{"formula": "C49 hafnium disilicide", "sg": "Cmcm, orthorhombic", "case": "compare: mixture", "xc": "BEEF-vdW against the same mixture relaxed again", "reaction energy for formation from competing phases with the BEEF-vdW functional [meV per atom]": -2}
{"formula": "beta-HfB2O5", "case": "compare: mixture", "xc": "BEEF-vdW against the same mixture relaxed again", "reaction energy for formation from competing phases with the BEEF-vdW functional [meV per atom]": 20}
{"formula": "tetragonal zirconium silicide Zr3Si", "sg": "P42/n, tetragonal", "case": "compare: mixture", "xc": "BEEF-vdW against the same mixture relaxed again", "reaction energy for formation from competing phases with the BEEF-vdW functional [meV per atom]": 19}